Formula, Symmetry, Case, Method, Remark, E_vac − E_CBM [eV]
(110) tetragonal ordered MgSe₀.₅Te₀.₅ surface, "P4/mmm, no. 123", slab thickness = 11.4 Å, HSE06, -, 3.81
Sr2Pb, Pnma, "(001) surface, 5.0 Å film", r²SCAN+SOC, -, 2.18
Sc2In2GaN5, Immm, "(010) surface, 6.8 Å film", sX-LDA, -, 3.41
rock-salt SrS, Fm-3m, "(001) surface, 9.0 Å film", HSE06, -, 1.52
orthorhombic CsGaBr₄ (cesium tetrabromogallate), "Pnma, no. 62", "(100) facet, slab thickness = 12.2 Å", r²SCAN+D4, -, 3.00
MgZnO2, Pmma, "(100) surface, 6.4 Å film", PBEsol, -, 2.96
Cs2GeI4, I4/mmm, "(100) surface, 14.5 Å film", HSE06, -, 3.53
(100) tetragonal Ag₂GaBS₄ surface, "I4̄, no. 82", slab thickness = 8.2 Å, PBEsol, -, 4.17
ScPS4, -, sheet, optPBE-vdW, -, 4.70
Rb2CdZn2O4, C2/m, "(110) surface, 6.5 Å film", HSE06, -, 1.67
NiSiO3, C2/c, "(001) surface, 4.9 Å film", r²SCAN, "doubtful: the cells may differ in a second way, such as a distortion that only some of them made, so their differences needn't come from the stated change", 5.14
rhombohedral BiSbTe₃, "R3m, no. 160", "ultrathin sheet, 2 monolayers", rev-vdW-DF2, doubtful, 4.58